DFT results

compound	space group	theory	result
ZnGaAsS	R3m, No. 160	HSE06+D3	calculated VBM–CBM gap 2.04 eV
Ag$_{2}$CdSiTe$_{4}$	I-4, No. 82	HSE06+D3	ΔE$_{f}$ -0.18 eV per atom